Relaxed structures from a DFT study of SiH4 adsorbed on Co/Si-terminated CoSi(100) precovered with 1.9 (EtCp) per nm²

They can include metastable forms and reference structures, such as a clean host or a free molecule. Learned potentials proposed many of the starting structures, and made any amorphous part.

A slab (C21Co64H31Si65), relaxed in rev-vdW-DF2 with the first 64 atoms held:
181
Lattice="12.4992 0 0 0 12.4992 0 0 0 27.5" pbc="T T F"
Co 0 2.219 6
Co 6.25 2.219 6
Co 3.125 5.344 6
Co 9.374 5.344 6
Co 0 8.469 6
Co 6.25 8.469 6
Co 3.125 11.594 6
Co 9.374 11.594 6
Si 0.983 0 6.055
Si 7.232 0 6.055
Si 4.107 3.125 6.055
Si 10.357 3.125 6.055
Si 0.983 6.25 6.055
Si 7.232 6.25 6.055
Si 4.107 9.374 6.055
Si 10.357 9.374 6.055
Si 4.687 0.58 6.874
Si 10.937 0.58 6.874
Co 2.468 1.562 6.929
Co 8.718 1.562 6.929
Si 1.562 3.704 6.874
Si 7.812 3.704 6.874
Co 5.593 4.687 6.929
Co 11.842 4.687 6.929
Si 4.687 6.829 6.874
Si 10.937 6.829 6.874
Co 2.468 7.812 6.929
Co 8.718 7.812 6.929
Si 1.562 9.954 6.874
Si 7.812 9.954 6.874
Co 5.593 10.937 6.929
Co 11.842 10.937 6.929
Co 4.687 2.468 8.21
Co 10.937 2.468 8.21
Co 1.562 5.593 8.21
Co 7.812 5.593 8.21
Co 4.687 8.718 8.21
Co 10.937 8.718 8.21
Co 1.562 11.842 8.21
Co 7.812 11.842 8.21
Si 0.58 1.562 8.264
Si 6.829 1.562 8.264
Si 3.704 4.687 8.264
Si 9.954 4.687 8.264
Si 0.58 7.812 8.264
Si 6.829 7.812 8.264
Si 3.704 10.937 8.264
Si 9.954 10.937 8.264
Co 5.344 0 9.138
Co 11.594 0 9.138
Si 3.125 0.983 9.084
Si 9.374 0.983 9.084
Co 2.219 3.125 9.138
Co 8.469 3.125 9.138
Si 0 4.107 9.084
Si 6.25 4.107 9.084
Co 5.344 6.25 9.138
Co 11.594 6.25 9.138
Si 3.125 7.232 9.084
Si 9.374 7.232 9.084
Co 2.219 9.374 9.138
Co 8.469 9.374 9.138
Si 0 10.357 9.084
Si 6.25 10.357 9.084
Co 0.016 2.232 10.419
Co 6.262 2.223 10.426
Co 3.149 5.349 10.414
Co 9.394 5.342 10.422
Co 0.012 8.48 10.419
Co 6.259 8.471 10.422
Co 3.144 11.592 10.413
Co 9.388 11.591 10.417
Si 0.987 0.008 10.485
Si 7.23 0.001 10.49
Si 4.109 3.114 10.495
Si 10.364 3.132 10.486
Si 0.984 6.255 10.481
Si 7.233 6.25 10.487
Si 4.107 9.363 10.496
Si 10.358 9.372 10.496
Si 4.699 0.547 11.346
Si 10.953 0.58 11.305
Co 2.476 1.531 11.316
Co 8.727 1.536 11.299
Si 1.58 3.697 11.286
Si 7.827 3.681 11.302
Co 5.599 4.675 11.336
Co 11.852 4.688 11.335
Si 4.703 6.802 11.347
Si 10.946 6.802 11.336
Co 2.471 7.779 11.32
Co 8.726 7.767 11.321
Si 1.571 9.942 11.289
Si 7.821 9.941 11.283
Co 5.6 10.922 11.336
Co 11.836 10.957 11.347
Co 4.696 2.436 12.596
Co 10.976 2.471 12.59
Co 1.626 5.614 12.575
Co 7.865 5.583 12.579
Co 4.691 8.689 12.599
Co 10.957 8.692 12.586
Co 1.614 11.857 12.576
Co 7.874 11.863 12.6
Si 3.739 4.675 12.83
Si 9.975 4.676 12.849
Si 0.595 7.764 12.837
Si 3.723 10.916 12.825
Si 0.614 1.531 12.866
Si 6.83 1.517 12.861
Si 6.839 7.769 12.859
Si 9.996 10.901 12.872
Co 8.458 9.33 13.346
Si 9.454 0.932 13.424
Co 8.467 3.04 13.425
Co 2.206 3.1 13.377
Si 0.116 4.036 13.435
Si 6.349 4.002 13.446
Co 2.183 9.347 13.388
Si 6.356 10.25 13.44
Si 0.086 10.279 13.433
Co 5.41 6.113 13.546
Co 5.402 12.35 13.54
Si 3.155 0.932 13.582
Co 11.636 6.124 13.569
Si 3.152 7.182 13.581
Si 9.419 7.188 13.589
Co 11.623 12.41 13.571
H 12.049 0.646 14.816
H 2.558 3.371 15.399
C 4.533 5.914 15.429
C 11.122 6.936 15.43
C 4.524 12.134 15.424
H 2.347 9.525 15.466
C 3.299 0.492 15.551
H 4.527 4.849 15.65
C 3.293 6.751 15.553
C 9.618 6.993 15.561
H 11.731 7.83 15.555
H 4.495 11.064 15.619
C 5.641 0.466 15.695
H 8.422 2.84 15.666
H 10.946 2.827 15.739
C 11.532 5.609 15.713
C 5.63 6.779 15.682
Si 11.316 11.691 15.74
H 2.359 0.042 15.892
H 6.655 0.111 15.879
H 2.361 6.283 15.892
H 6.65 6.454 15.867
H 10.658 10.334 15.862
H 0.046 5.336 16.014
C 9.253 5.653 16.041
C 3.769 1.76 16.119
C 5.146 1.759 16.122
C 10.346 4.837 16.107
H 9.189 7.867 16.071
C 3.735 8.029 16.123
C 5.11 8.061 16.111
H 8.23 5.331 16.226
H 5.778 2.604 16.4
C 2.847 2.897 16.391
H 5.727 8.919 16.385
C 2.782 9.13 16.437
H 0.946 1.827 16.512
C 10.364 3.392 16.494
H 10.421 0.081 16.556
C 8.977 2.778 16.632
H 0.072 11.561 16.562
H 9.032 1.716 16.906
H 3.377 3.692 16.94
H 1.04 7.889 16.889
H 3.316 9.983 16.882
C 1.556 2.515 17.116
H 0.947 3.408 17.32
C 1.617 8.71 17.336
H 8.368 3.302 17.386
H 10.923 3.272 17.442
H 0.931 9.552 17.504
H 1.776 2.023 18.076
H 1.991 8.366 18.312

A slab (C21Co64H31Si65), relaxed in rev-vdW-DF2 with the first 64 atoms held:
181
Lattice="12.4992 0 0 0 12.4992 0 0 0 27.5" pbc="T T F"
Co 0 2.219 6
Co 6.25 2.219 6
Co 3.125 5.344 6
Co 9.374 5.344 6
Co 0 8.469 6
Co 6.25 8.469 6
Co 3.125 11.594 6
Co 9.374 11.594 6
Si 0.983 0 6.055
Si 7.232 0 6.055
Si 4.107 3.125 6.055
Si 10.357 3.125 6.055
Si 0.983 6.25 6.055
Si 7.232 6.25 6.055
Si 4.107 9.374 6.055
Si 10.357 9.374 6.055
Si 4.687 0.58 6.874
Si 10.937 0.58 6.874
Co 2.468 1.562 6.929
Co 8.718 1.562 6.929
Si 1.562 3.704 6.874
Si 7.812 3.704 6.874
Co 5.593 4.687 6.929
Co 11.842 4.687 6.929
Si 4.687 6.829 6.874
Si 10.937 6.829 6.874
Co 2.468 7.812 6.929
Co 8.718 7.812 6.929
Si 1.562 9.954 6.874
Si 7.812 9.954 6.874
Co 5.593 10.937 6.929
Co 11.842 10.937 6.929
Co 4.687 2.468 8.21
Co 10.937 2.468 8.21
Co 1.562 5.593 8.21
Co 7.812 5.593 8.21
Co 4.687 8.718 8.21
Co 10.937 8.718 8.21
Co 1.562 11.842 8.21
Co 7.812 11.842 8.21
Si 0.58 1.562 8.264
Si 6.829 1.562 8.264
Si 3.704 4.687 8.264
Si 9.954 4.687 8.264
Si 0.58 7.812 8.264
Si 6.829 7.812 8.264
Si 3.704 10.937 8.264
Si 9.954 10.937 8.264
Co 5.344 0 9.138
Co 11.594 0 9.138
Si 3.125 0.983 9.084
Si 9.374 0.983 9.084
Co 2.219 3.125 9.138
Co 8.469 3.125 9.138
Si 0 4.107 9.084
Si 6.25 4.107 9.084
Co 5.344 6.25 9.138
Co 11.594 6.25 9.138
Si 3.125 7.232 9.084
Si 9.374 7.232 9.084
Co 2.219 9.374 9.138
Co 8.469 9.374 9.138
Si 0 10.357 9.084
Si 6.25 10.357 9.084
Co 0.011 2.229 10.424
Co 6.26 2.229 10.427
Co 3.142 5.352 10.411
Co 9.401 5.353 10.425
Co 0.025 8.473 10.419
Co 6.273 8.474 10.415
Co 3.134 11.583 10.422
Co 9.383 11.589 10.419
Si 4.107 3.132 10.496
Si 10.363 3.139 10.495
Si 0.987 6.241 10.501
Si 7.244 6.255 10.487
Si 4.109 9.381 10.481
Si 10.362 9.387 10.476
Si 0.975 12.479 10.493
Si 7.226 12.484 10.495
Si 4.688 0.568 11.293
Si 10.933 0.573 11.291
Co 2.474 1.518 11.293
Co 8.719 1.531 11.301
Si 1.574 3.685 11.3
Si 7.833 3.692 11.298
Co 5.598 4.69 11.345
Si 4.714 6.812 11.298
Si 10.974 6.816 11.308
Co 2.478 7.8 11.331
Co 8.729 7.816 11.324
Si 1.576 9.922 11.348
Si 7.826 9.928 11.341
Co 5.59 10.905 11.332
Co 11.84 10.915 11.324
Co 11.868 4.674 11.377
Co 4.731 2.49 12.606
Co 10.964 2.486 12.589
Co 1.615 5.57 12.61
Co 7.879 5.6 12.595
Co 4.739 8.702 12.567
Co 10.992 8.744 12.566
Co 1.568 11.806 12.595
Co 7.815 11.806 12.597
Si 0.599 1.547 12.836
Si 6.86 1.521 12.844
Si 0.591 7.814 12.812
Si 6.851 7.804 12.819
Si 3.746 4.65 12.884
Si 10.003 4.667 12.862
Si 3.706 10.88 12.875
Si 9.958 10.9 12.884
Si 3.194 0.901 13.424
Si 9.443 0.918 13.438
Co 2.249 3.036 13.368
Co 8.466 3.062 13.408
Si 3.242 7.126 13.421
Si 9.507 7.171 13.412
Co 5.304 12.474 13.386
Co 11.556 12.491 13.381
Si 6.365 4.023 13.452
Co 11.618 6.215 13.531
Si 0.101 3.979 13.611
Co 5.406 6.133 13.56
Co 2.291 9.191 13.563
Co 8.526 9.216 13.559
Si 0.005 10.336 13.589
Si 6.256 10.308 13.579
H 6.189 6.375 14.825
H 5.561 0.118 15.347
H 12.1 0.337 15.442
C 12.464 5.641 15.402
C 1.332 9.016 15.413
C 7.588 9.009 15.414
H 0.951 6.093 15.479
C 0.213 10.011 15.547
C 6.422 9.951 15.532
C 12.289 4.159 15.557
H 8.388 6.009 15.635
H 7.472 7.949 15.64
H 1.179 7.964 15.643
Si 4.593 6.076 15.703
C 11.229 6.267 15.685
C 2.545 9.711 15.657
C 8.759 9.771 15.668
H 3.094 6.373 15.765
H 3.486 9.222 15.904
H 9.732 9.34 15.905
H 7.59 1.453 16.025
C 10.906 4.009 16.046
H 11.12 7.319 15.954
H 5.485 9.571 15.954
H 11.768 9.684 16
H 0.583 3.619 16.087
C 10.289 5.229 16.123
C 2.211 11.064 16.074
C 8.354 11.107 16.077
C 0.85 11.229 16.082
C 6.986 11.202 16.067
H 10.438 3.045 16.248
H 7.941 3.643 16.176
H 2.945 11.827 16.333
H 9.048 11.91 16.329
C 6.123 12.388 16.311
H 1.621 1.477 16.355
H 4.704 4.736 16.371
C 0.066 12.453 16.399
C 8.89 5.554 16.519
H 5.112 7.08 16.7
C 6.832 1.15 16.765
H 6.123 1.982 16.878
C 8.064 4.37 16.995
H 5.306 12.117 17.007
H 11.698 12.179 17.028
C 0.867 1.073 17.05
H 7.06 4.684 17.314
H 8.91 6.355 17.283
H 0.211 1.896 17.364
H 7.339 0.996 17.73
H 8.545 3.853 17.839
H 1.394 0.703 17.943

A slab (C21Co64H31Si65), relaxed in rev-vdW-DF2 with the first 64 atoms held:
181
Lattice="12.4992 0 0 0 12.4992 0 0 0 27.5" pbc="T T F"
Co 0 2.219 6
Co 6.25 2.219 6
Co 3.125 5.344 6
Co 9.374 5.344 6
Co 0 8.469 6
Co 6.25 8.469 6
Co 3.125 11.594 6
Co 9.374 11.594 6
Si 0.983 0 6.055
Si 7.232 0 6.055
Si 4.107 3.125 6.055
Si 10.357 3.125 6.055
Si 0.983 6.25 6.055
Si 7.232 6.25 6.055
Si 4.107 9.374 6.055
Si 10.357 9.374 6.055
Si 4.687 0.58 6.874
Si 10.937 0.58 6.874
Co 2.468 1.562 6.929
Co 8.718 1.562 6.929
Si 1.562 3.704 6.874
Si 7.812 3.704 6.874
Co 5.593 4.687 6.929
Co 11.842 4.687 6.929
Si 4.687 6.829 6.874
Si 10.937 6.829 6.874
Co 2.468 7.812 6.929
Co 8.718 7.812 6.929
Si 1.562 9.954 6.874
Si 7.812 9.954 6.874
Co 5.593 10.937 6.929
Co 11.842 10.937 6.929
Co 4.687 2.468 8.21
Co 10.937 2.468 8.21
Co 1.562 5.593 8.21
Co 7.812 5.593 8.21
Co 4.687 8.718 8.21
Co 10.937 8.718 8.21
Co 1.562 11.842 8.21
Co 7.812 11.842 8.21
Si 0.58 1.562 8.264
Si 6.829 1.562 8.264
Si 3.704 4.687 8.264
Si 9.954 4.687 8.264
Si 0.58 7.812 8.264
Si 6.829 7.812 8.264
Si 3.704 10.937 8.264
Si 9.954 10.937 8.264
Co 5.344 0 9.138
Co 11.594 0 9.138
Si 3.125 0.983 9.084
Si 9.374 0.983 9.084
Co 2.219 3.125 9.138
Co 8.469 3.125 9.138
Si 0 4.107 9.084
Si 6.25 4.107 9.084
Co 5.344 6.25 9.138
Co 11.594 6.25 9.138
Si 3.125 7.232 9.084
Si 9.374 7.232 9.084
Co 2.219 9.374 9.138
Co 8.469 9.374 9.138
Si 0 10.357 9.084
Si 6.25 10.357 9.084
Co 0.02 2.233 10.419
Co 6.258 2.213 10.419
Co 9.397 5.346 10.417
Co 3.149 5.357 10.424
Co 0.018 8.482 10.419
Co 6.256 8.465 10.419
Co 3.142 11.601 10.424
Co 9.389 11.59 10.413
Si 0.99 0.012 10.482
Si 4.101 3.115 10.502
Si 10.365 3.132 10.483
Si 7.233 6.247 10.486
Si 0.991 6.26 10.478
Si 4.1 9.363 10.505
Si 10.36 9.37 10.494
Si 7.232 12.493 10.491
Si 4.696 0.549 11.308
Si 10.95 0.582 11.307
Co 8.734 1.536 11.295
Si 1.596 3.689 11.32
Si 7.822 3.679 11.293
Co 5.603 4.644 11.32
Co 11.848 4.693 11.325
Si 4.702 6.801 11.315
Si 10.948 6.81 11.33
Co 8.73 7.771 11.321
Si 1.584 9.935 11.319
Si 7.819 9.939 11.285
Co 5.605 10.895 11.322
Co 11.829 10.96 11.335
Co 2.472 1.547 11.372
Co 2.471 7.794 11.377
Co 4.701 2.431 12.603
Co 10.983 2.482 12.592
Co 1.611 5.604 12.565
Co 7.871 5.578 12.567
Co 4.698 8.684 12.612
Co 10.962 8.696 12.594
Co 1.589 11.845 12.566
Co 7.885 11.862 12.6
Si 0.603 1.524 12.831
Si 6.848 1.538 12.829
Si 9.983 4.686 12.841
Si 0.595 7.76 12.816
Si 6.851 7.787 12.84
Si 3.72 4.654 12.882
Si 3.706 10.9 12.868
Si 9.997 10.902 12.859
Si 9.451 0.954 13.438
Co 8.467 3.062 13.411
Si 0.1 4.057 13.42
Co 5.404 6.144 13.406
Co 8.457 9.334 13.359
Si 0.063 10.29 13.421
Si 6.356 10.278 13.446
Co 5.396 12.388 13.398
Co 2.192 3.067 13.538
Si 6.35 4.029 13.454
Co 2.175 9.327 13.535
Si 3.223 0.84 13.591
Co 11.639 6.142 13.563
Si 3.227 7.095 13.603
Si 9.412 7.172 13.589
Co 11.617 12.405 13.57
H 12.101 0.515 14.865
H 5.554 0.195 15.249
H 5.635 6.594 15.343
C 1.938 2.185 15.435
C 11.067 6.918 15.415
C 1.91 8.444 15.429
C 9.566 6.882 15.544
C 2.869 1.014 15.555
H 0.873 2.088 15.646
C 2.85 7.288 15.566
H 11.598 7.855 15.563
H 0.849 8.347 15.643
H 11.02 2.773 15.672
C 2.708 3.353 15.669
C 11.567 5.621 15.698
C 2.654 9.626 15.666
H 10.056 10.579 15.693
Si 11.069 11.707 15.7
H 2.289 4.332 15.893
H 2.205 10.593 15.887
H 2.487 0.078 15.977
H 6.911 2.195 15.993
H 0.095 5.424 16.01
C 9.283 5.513 16.009
H 2.48 6.346 15.988
C 4.136 1.571 16.062
C 4.049 2.942 16.053
C 10.433 4.775 16.092
H 9.101 7.717 16.082
C 4.095 7.866 16.093
C 3.994 9.236 16.069
H 8.28 5.123 16.189
C 5.335 0.718 16.253
H 4.864 3.632 16.276
C 5.295 7.035 16.347
H 6.867 8.539 16.301
H 4.796 9.936 16.304
C 10.581 3.349 16.512
H 12.207 11.176 16.534
H 10.417 0.258 16.56
C 6.609 1.412 16.709
H 9.584 2.91 16.688
H 7.439 0.696 16.788
H 5.021 6.142 16.935
H 5.095 12.358 16.905
C 6.465 7.772 16.982
H 7.277 7.081 17.241
H 12.478 3.564 17.59
H 6.465 1.884 17.693
C 11.461 3.177 17.758
H 6.143 8.275 17.906
H 11.55 2.113 18.023
H 11.035 3.714 18.618

A slab (C21Co64H31Si65), relaxed in rev-vdW-DF2 with the first 64 atoms held:
181
Lattice="12.4992 0 0 0 12.4992 0 0 0 27.5" pbc="T T F"
Co 0 2.219 6
Co 6.25 2.219 6
Co 3.125 5.344 6
Co 9.374 5.344 6
Co 0 8.469 6
Co 6.25 8.469 6
Co 3.125 11.594 6
Co 9.374 11.594 6
Si 0.983 0 6.055
Si 7.232 0 6.055
Si 4.107 3.125 6.055
Si 10.357 3.125 6.055
Si 0.983 6.25 6.055
Si 7.232 6.25 6.055
Si 4.107 9.374 6.055
Si 10.357 9.374 6.055
Si 4.687 0.58 6.874
Si 10.937 0.58 6.874
Co 2.468 1.562 6.929
Co 8.718 1.562 6.929
Si 1.562 3.704 6.874
Si 7.812 3.704 6.874
Co 5.593 4.687 6.929
Co 11.842 4.687 6.929
Si 4.687 6.829 6.874
Si 10.937 6.829 6.874
Co 2.468 7.812 6.929
Co 8.718 7.812 6.929
Si 1.562 9.954 6.874
Si 7.812 9.954 6.874
Co 5.593 10.937 6.929
Co 11.842 10.937 6.929
Co 4.687 2.468 8.21
Co 10.937 2.468 8.21
Co 1.562 5.593 8.21
Co 7.812 5.593 8.21
Co 4.687 8.718 8.21
Co 10.937 8.718 8.21
Co 1.562 11.842 8.21
Co 7.812 11.842 8.21
Si 0.58 1.562 8.264
Si 6.829 1.562 8.264
Si 3.704 4.687 8.264
Si 9.954 4.687 8.264
Si 0.58 7.812 8.264
Si 6.829 7.812 8.264
Si 3.704 10.937 8.264
Si 9.954 10.937 8.264
Co 5.344 0 9.138
Co 11.594 0 9.138
Si 3.125 0.983 9.084
Si 9.374 0.983 9.084
Co 2.219 3.125 9.138
Co 8.469 3.125 9.138
Si 0 4.107 9.084
Si 6.25 4.107 9.084
Co 5.344 6.25 9.138
Co 11.594 6.25 9.138
Si 3.125 7.232 9.084
Si 9.374 7.232 9.084
Co 2.219 9.374 9.138
Co 8.469 9.374 9.138
Si 0 10.357 9.084
Si 6.25 10.357 9.084
Co 0.023 2.234 10.422
Co 6.259 2.231 10.422
Co 3.151 5.344 10.422
Co 9.397 5.348 10.419
Co 0.01 8.459 10.415
Co 6.263 8.46 10.42
Co 3.142 11.608 10.425
Co 9.386 11.603 10.42
Si 0.988 0.013 10.484
Si 7.234 0.009 10.487
Si 4.108 3.119 10.513
Si 10.366 3.138 10.488
Si 0.989 6.254 10.482
Si 7.235 6.252 10.487
Si 4.105 9.359 10.486
Si 10.352 9.355 10.485
Si 4.708 0.563 11.309
Si 10.955 0.57 11.284
Co 8.719 1.567 11.339
Si 1.6 3.689 11.329
Si 7.839 3.688 11.306
Co 5.599 4.676 11.348
Co 11.853 4.692 11.34
Si 4.7 6.794 11.347
Si 10.946 6.802 11.342
Co 2.469 7.784 11.323
Co 8.718 7.777 11.33
Si 1.561 9.943 11.284
Si 7.817 9.942 11.288
Co 5.602 10.903 11.302
Co 11.845 10.901 11.282
Co 2.486 1.552 11.38
Co 4.727 2.438 12.64
Co 10.988 2.48 12.592
Co 1.627 5.614 12.579
Co 7.871 5.571 12.582
Co 4.699 8.687 12.579
Co 10.943 8.689 12.582
Co 1.585 11.857 12.57
Co 7.863 11.866 12.594
Si 0.609 1.543 12.823
Si 3.721 10.921 12.821
Si 9.989 10.897 12.82
Si 6.863 1.513 12.867
Si 3.72 4.657 12.867
Si 9.975 4.676 12.858
Si 0.587 7.781 12.863
Si 6.841 7.761 12.865
Si 9.488 0.879 13.431
Si 6.351 4.01 13.437
Si 0.119 4.064 13.434
Co 2.187 9.358 13.372
Co 8.439 9.355 13.378
Si 0.069 10.292 13.42
Si 6.332 10.27 13.424
Co 5.39 12.384 13.411
Co 11.591 12.431 13.375
Si 3.221 0.837 13.578
Co 8.532 2.987 13.582
Co 2.199 3.063 13.573
Co 5.418 6.096 13.559
Co 11.653 6.121 13.556
Si 3.15 7.205 13.573
Si 9.395 7.197 13.588
H 7.824 3.211 14.893
H 5.429 0.082 15.335
H 8.761 9.652 15.319
C 1.797 2.047 15.412
C 4.508 6.004 15.441
C 10.778 6.007 15.448
H 2.41 9.559 15.366
C 2.696 0.852 15.511
H 0.717 1.962 15.539
C 3.362 6.966 15.546
C 5.701 6.741 15.648
C 11.947 6.783 15.645
C 9.605 6.938 15.561
Si 9.438 2.698 15.697
H 10.926 2.935 15.729
H 4.385 4.95 15.654
H 10.699 4.956 15.717
C 2.561 3.174 15.808
H 2.27 12.375 15.771
H 6.666 6.291 15.877
H 0.428 6.363 15.864
H 2.428 6.626 16.009
H 8.684 6.563 16.023
C 5.33 8.102 15.998
C 11.54 8.128 16.018
C 3.965 8.232 15.996
C 10.171 8.213 16.037
H 10.785 10.997 15.986
H 2.139 4.149 16.054
H 3.802 10.359 16.129
C 3.918 1.331 16.168
H 6.037 8.909 16.198
H 12.228 8.945 16.235
C 3.16 9.468 16.209
H 9.285 1.318 16.269
C 3.85 2.7 16.274
C 9.322 9.411 16.28
C 5.1 0.461 16.371
H 6.633 1.992 16.492
H 4.654 3.33 16.653
C 10.052 10.664 16.74
H 8.914 3.596 16.795
H 9.349 11.493 16.902
H 4.813 12.028 16.887
C 6.299 1.103 17.046
H 8.507 9.151 16.981
H 7.144 0.404 17.096
C 2.369 9.486 17.521
H 1.724 8.6 17.612
H 1.731 10.381 17.584
H 10.589 10.48 17.683
H 6.051 1.416 18.072
H 3.054 9.492 18.381

A slab (C21Co64H31Si65), relaxed in rev-vdW-DF2 with the first 64 atoms held:
181
Lattice="12.4992 0 0 0 12.4992 0 0 0 30" pbc="T T F"
Co 0 2.219 6
Co 6.25 2.219 6
Co 3.125 5.344 6
Co 9.374 5.344 6
Co 0 8.469 6
Co 6.25 8.469 6
Co 3.125 11.594 6
Co 9.374 11.594 6
Si 0.983 0 6.055
Si 7.232 0 6.055
Si 4.107 3.125 6.055
Si 10.357 3.125 6.055
Si 0.983 6.25 6.055
Si 7.232 6.25 6.055
Si 4.107 9.374 6.055
Si 10.357 9.374 6.055
Si 4.687 0.58 6.874
Si 10.937 0.58 6.874
Co 2.468 1.562 6.929
Co 8.718 1.562 6.929
Si 1.562 3.704 6.874
Si 7.812 3.704 6.874
Co 5.593 4.687 6.929
Co 11.842 4.687 6.929
Si 4.687 6.829 6.874
Si 10.937 6.829 6.874
Co 2.468 7.812 6.929
Co 8.718 7.812 6.929
Si 1.562 9.954 6.874
Si 7.812 9.954 6.874
Co 5.593 10.937 6.929
Co 11.842 10.937 6.929
Co 4.687 2.468 8.21
Co 10.937 2.468 8.21
Co 1.562 5.593 8.21
Co 7.812 5.593 8.21
Co 4.687 8.718 8.21
Co 10.937 8.718 8.21
Co 1.562 11.842 8.21
Co 7.812 11.842 8.21
Si 0.58 1.562 8.264
Si 6.829 1.562 8.264
Si 3.704 4.687 8.264
Si 9.954 4.687 8.264
Si 0.58 7.812 8.264
Si 6.829 7.812 8.264
Si 3.704 10.937 8.264
Si 9.954 10.937 8.264
Co 5.344 0 9.139
Co 11.594 0 9.139
Si 3.125 0.983 9.084
Si 9.374 0.983 9.084
Co 2.219 3.125 9.139
Co 8.469 3.125 9.139
Si 0 4.107 9.084
Si 6.25 4.107 9.084
Co 5.344 6.25 9.139
Co 11.594 6.25 9.139
Si 3.125 7.232 9.084
Si 9.374 7.232 9.084
Co 2.219 9.374 9.139
Co 8.469 9.374 9.139
Si 0 10.357 9.084
Si 6.25 10.357 9.084
Co 0.019 2.235 10.428
Co 6.258 2.231 10.424
Co 3.153 5.346 10.422
Co 9.395 5.348 10.421
Co 0.01 8.46 10.418
Co 6.262 8.463 10.42
Co 3.139 11.606 10.423
Co 9.388 11.591 10.418
Si 0.984 0.01 10.485
Si 7.234 0.003 10.483
Si 4.108 3.124 10.509
Si 10.364 3.13 10.497
Si 0.991 6.253 10.484
Si 7.232 6.251 10.494
Si 4.104 9.359 10.484
Si 10.354 9.357 10.49
Si 4.705 0.562 11.305
Si 10.945 0.575 11.295
Co 8.739 1.532 11.299
Si 1.605 3.689 11.331
Si 7.827 3.687 11.297
Co 11.86 4.689 11.338
Si 4.7 6.796 11.349
Si 10.952 6.803 11.347
Co 2.468 7.786 11.323
Co 8.72 7.779 11.328
Si 1.559 9.945 11.286
Si 7.819 9.945 11.286
Co 5.601 10.904 11.3
Co 11.846 10.909 11.291
Co 2.478 1.548 11.372
Co 5.604 4.674 11.361
Co 4.707 2.433 12.622
Co 10.998 2.491 12.62
Co 1.632 5.614 12.582
Co 7.876 5.594 12.593
Co 4.698 8.696 12.577
Co 10.946 8.694 12.591
Co 1.589 11.86 12.576
Co 7.868 11.874 12.588
Si 0.616 1.54 12.823
Si 6.856 1.537 12.848
Si 9.988 4.686 12.837
Si 3.723 10.922 12.818
Si 9.986 10.915 12.823
Si 3.727 4.651 12.868
Si 0.586 7.78 12.865
Si 6.838 7.774 12.856
Co 8.48 3.057 13.392
Si 0.127 4.053 13.436
Co 2.184 9.364 13.373
Co 8.445 9.362 13.374
Si 0.069 10.3 13.429
Si 6.339 10.274 13.423
Co 5.399 12.387 13.402
Co 11.588 12.441 13.391
Si 9.48 0.937 13.453
Si 6.373 4.014 13.472
Si 3.227 0.837 13.577
Co 2.214 3.055 13.574
Co 5.407 6.111 13.552
Co 11.661 6.107 13.566
Si 3.152 7.215 13.573
Si 9.398 7.204 13.588
H 5.454 0.034 15.29
H 8.843 9.614 15.325
C 1.86 2.041 15.437
C 10.721 5.909 15.436
C 4.497 6.033 15.445
H 2.437 9.62 15.383
C 2.776 0.858 15.526
H 0.782 1.943 15.566
C 5.695 6.759 15.648
C 9.584 6.889 15.553
C 3.36 7.003 15.552
H 10.582 4.85 15.651
H 4.367 4.979 15.651
C 11.918 6.636 15.666
C 2.616 3.181 15.805
H 2.368 12.379 15.811
H 0.379 6.177 15.9
H 6.659 6.302 15.865
H 2.188 4.154 16.047
H 8.644 6.544 15.998
H 2.419 6.674 16.011
C 5.338 8.123 16
C 3.974 8.265 15.999
H 10.907 10.891 15.994
C 4.013 1.361 16.138
H 6.778 2.026 16.112
C 11.559 7.992 16.052
C 10.195 8.133 16.057
C 3.924 2.728 16.241
H 6.053 8.923 16.199
C 3.184 9.509 16.224
H 3.837 10.392 16.156
C 5.223 0.517 16.308
H 12.277 8.78 16.276
C 9.388 9.361 16.292
H 4.734 3.37 16.587
C 10.157 10.593 16.745
C 6.48 1.218 16.799
H 7.32 0.51 16.863
H 9.48 11.447 16.892
H 4.997 12.129 16.929
H 8.561 9.136 16.991
C 2.396 9.52 17.539
H 1.745 8.637 17.623
H 1.766 10.42 17.614
H 10.68 10.402 17.695
H 6.323 1.653 17.797
H 3.084 9.51 18.397
H 2.801 3.26 19.703
H 2.845 0.827 19.804
H 4.871 2.099 20.239
Si 3.389 2.081 20.398
H 3.048 2.133 21.847
